With DFT-r2SCAN, we obtain for Cl1 Eu1 O3 Se1 in Pnma a n(Cl 3p) per atom summed over filled states of 5.5, a normalized first moment of the occupied Cl 3p projected density of states about the VBM of -1.25 eV, a n(O 2p) per atom summed over filled states of 4.8 and a normalized first moment of the occupied O 2p projected density of states about the VBM of -2.41 eV.
Calculations on As4 Ni3 Pd1 Ti2 Zr1 in Pm with DFT-r2SCAN yield a n(Pd 4d) per atom summed over filled states of 9.2, a palladium 4d band centre (filled states only, Fermi level at zero) of -3.84 eV, a n(As 4s) per atom summed over filled states of 1.6, an arsenic 4s band centre (filled states only, Fermi level at zero) of -12.21 eV, a n(As 4p) per atom summed over filled states of 3.8 and an arsenic 4p band centre (filled states only, Fermi level at zero) of -4.36 eV.
Calculations on BiClF8 in P-1 with r²SCAN+rVV10 yield a n(Bi 6s) per atom summed over filled states of 0.9, a normalized first moment of the occupied Bi 6s projected density of states about the VBM of -8.22 eV, a n(Bi 6p) per atom summed over filled states of 0.8, a normalized first moment of the occupied Bi 6p projected density of states about the VBM of -3.60 eV, a n(Cl 3p) per atom summed over filled states of 3.4 and a normalized first moment of the occupied Cl 3p projected density of states about the VBM of -4.46 eV.
With DFT-r2SCAN, we obtain for Ga4 Pd5 Y2 in Fmmm a n(Y 4d) per atom summed over filled states of 1.8, an yttrium 4d band centre (filled states only, Fermi level at zero) of -2.65 eV, a n(Pd 4d) per atom summed over filled states of 9.2, a palladium 4d band centre (filled states only, Fermi level at zero) of -3.69 eV, a n(Ga 4s) per atom summed over filled states of 1.2 and a gallium 4s band centre (filled states only, Fermi level at zero) of -7.03 eV.
With r²SCAN+U, we obtain for Cr1 Eu2 O3 in Immm a n(O 2p) per atom summed over filled states of 4.9 and an oxygen 2p band centre (filled states only, Fermi level at zero) of -5.09 eV.
Calculations on CaAgGa3 in Cmcm with DFT-r2SCAN yield a n(Ag 4d) per atom summed over filled states of 9.7, a silver 4d band centre (filled states only, Fermi level at zero) of -5.55 eV, a n(Ga 4s) per atom summed over filled states of 1.2, a gallium 4s band centre (filled states only, Fermi level at zero) of -6.32 eV, a n(Ga 4p) per atom summed over filled states of 2.4 and a gallium 4p band centre (filled states only, Fermi level at zero) of -3.23 eV.
Calculations on F6 Hg1 Zr1 in Fm-3m with DFT-r2SCAN yield a n(Hg 5d) per atom summed over filled states of 9.9, a normalized first moment of the occupied Hg 5d projected density of states about the VBM of -2.97 eV, a n(Zr 4d) per atom summed over filled states of 1.5, a normalized first moment of the occupied Zr 4d projected density of states about the VBM of -2.96 eV, a n(F 2p) per atom summed over filled states of 5.6 and a normalized first moment of the occupied F 2p projected density of states about the VBM of -2.04 eV.
Calculations on La2CoGaSn in P4/mmm with DFT-r2SCAN yield a n(Ga 4s) per atom summed over filled states of 1.3, a gallium 4s band centre (filled states only, Fermi level at zero) of -6.24 eV, a n(Ga 4p) per atom summed over filled states of 2.0, a gallium 4p band centre (filled states only, Fermi level at zero) of -2.19 eV, a n(Sn 5s) per atom summed over filled states of 1.4 and a tin 5s band centre (filled states only, Fermi level at zero) of -6.69 eV.
With DFT-r2SCAN, we obtain for B1 Mo1 Ru1 in Pnma a n(Mo 4d) per atom summed over filled states of 5.1, a molybdenum 4d band centre (filled states only, Fermi level at zero) of -3.09 eV, a n(Ru 4d) per atom summed over filled states of 7.1, a ruthenium 4d band centre (filled states only, Fermi level at zero) of -3.52 eV, a n(B 2p) per atom summed over filled states of 2.4 and a boron 2p band centre (filled states only, Fermi level at zero) of -4.32 eV.
With r²SCAN+rVV10, we obtain for Cl10 Cs4 Mg3 in I4/mmm a n(Cs 5p) per atom summed over filled states of 6.0, a normalized first moment of the occupied Cs 5p projected density of states about the VBM of -5.79 eV, a n(Cl 3p) per atom summed over filled states of 5.8 and a normalized first moment of the occupied Cl 3p projected density of states about the VBM of -1.22 eV.
Calculations on C14H28Li4O20 in P-1 with r²SCAN+rVV10 yield a n(H 1s) per atom summed over filled states of 0.4, a normalized first moment of the occupied H 1s projected density of states about the VBM of -6.99 eV, a n(C 2p) per atom summed over filled states of 2.5, a normalized first moment of the occupied C 2p projected density of states about the VBM of -5.09 eV, a n(O 2p) per atom summed over filled states of 4.9 and a normalized first moment of the occupied O 2p projected density of states about the VBM of -3.91 eV.
Calculations on Sb1 Sc1 Te4 Tl2 in P2/m with r²SCAN+rVV10 yield a n(Tl 6s) per atom summed over filled states of 1.9, a normalized first moment of the occupied Tl 6s projected density of states about the VBM of -5.58 eV, a n(Tl 6p) per atom summed over filled states of 1.1, a n(Sc 3d) per atom summed over filled states of 1.6, a normalized first moment of the occupied Sc 3d projected density of states about the VBM of -2.60 eV and a n(Sb 5s) per atom summed over filled states of 1.9.
With r²SCAN+rVV10, we obtain for Rb6CaTe4 in P63mc a n(Rb 4p) per atom summed over filled states of 6.0, a normalized first moment of the occupied Rb 4p projected density of states about the VBM of -10.88 eV, a n(Te 5s) per atom summed over filled states of 1.8, a normalized first moment of the occupied Te 5s projected density of states about the VBM of -8.85 eV, a n(Te 5p) per atom summed over filled states of 5.4 and a normalized first moment of the occupied Te 5p projected density of states about the VBM of -0.46 eV.
With DFT-r2SCAN, we obtain for Na2 O4 Se1 in Fddd a n(Se 4p) per atom summed over filled states of 1.4, a normalized first moment of the occupied Se 4p projected density of states about the VBM of -4.96 eV, a n(O 2p) per atom summed over filled states of 5.0 and a normalized first moment of the occupied O 2p projected density of states about the VBM of -1.88 eV.
Calculations on F7 In1 Sn1 in P21/c with DFT-r2SCAN yield a n(Sn 5p) per atom summed over filled states of 0.7, a normalized first moment of the occupied Sn 5p projected density of states about the VBM of -3.10 eV, a n(F 2p) per atom summed over filled states of 5.6 and a normalized first moment of the occupied F 2p projected density of states about the VBM of -1.46 eV.
With DFT-r2SCAN, we obtain for Cr1 Pt12 Sn3 in P4/mmm a n(Sn 5p) per atom summed over filled states of 2.5 and a tin 5p band centre (filled states only, Fermi level at zero) of -5.40 eV.